{"formula": "As₂₃Te₄₀Se₃₇ glass", "xc": "a learned potential", "density ρ [g/cm3]": 4.940, "atomic number density [atoms/nm³]": 30.51, "mean coordination number": 2.298}
{"formula": "amorphous Hf77Zr9Si8Al6 oxynitride with 22% N", "xc": "r2SCAN+rVV10", "remark": "a learned potential made the glass", "density ρ [g/cm3]": 8.568, "Young's modulus [GPa]": 147, "average cation CN": 5.90, "mean bond distance [Å]": 2.091, "E_form [eV per atom]": -3.16}